With r2SCAN, we obtain for La2PtCu in Pmc21 a states at the Fermi level of 0.87 per eV per atom.
With r2SCAN, we obtain for tetragonal BeZnGe2As4 in I-4 a shear modulus of 50.6 GPa, a Young's modulus of 123 GPa, a Poisson ratio of 0.22, a density of 5.10 g/cm³, a hydrostatic bulk modulus of 73.3 GPa and a universal anisotropy index of 0.38.
With r2SCAN+rVV10, we obtain for orthorhombic Sr2ZrSe4 in Pbam a nearest neighbours (Zr–Se) of 2.65 Å and a nearest neighbours (Sr–Se) of 3.02 Å.
Calculations on orthorhombic Ba2SiAs3 in Cmce with r2SCAN+rVV10 yield a plasma frequency of 2.62 eV, a rms Fermi velocity of 4.81 ×10⁵ m/s, a resistivity times mean free path of 39.1 ×10⁻¹⁶ Ω m², a lowest plasma frequency of 0.95 eV, a highest plasma frequency of 4.17 eV and a resistivity times mean free path along best axis of 17.6 ×10⁻¹⁶ Ω m².
With r2SCAN with spin–orbit coupling, we obtain for tetragonal RaCu2O2 in I41/amd a valence spin splitting of 0.00 meV, a valence spin splitting coefficient α of 0.00 eV Å, a conduction spin splitting of 0.00 meV and a conduction spin splitting coefficient α of 0.00 eV Å.
With r2SCAN, we obtain for rhombohedral Sc8As3PS4 in R-3m an absorption of a small sphere in water (400 to 700 nm) of 13 μm²/μm³ and an absorption of a small sphere in water (700 to 1350 nm) of 19 μm²/μm³.
With r2SCAN, we obtain for tetragonal La5Mg4Zn in P4/mmm a states at the Fermi level of 0.87 per eV per atom.
With r2SCAN, we obtain for orthorhombic Y3Ni4Ge2Si2 in Immm a unscreened plasma energy of free electrons of 2.84 eV, a least unscreened plasma energy over polarisations of 2.22 eV, a lowest plasmon of 16.47 eV, a sunlight absorbed by an opaque piece of 52 %, a daylight through a 10 nm film of 27 % and a width of hyperbolic range of 0.00 eV.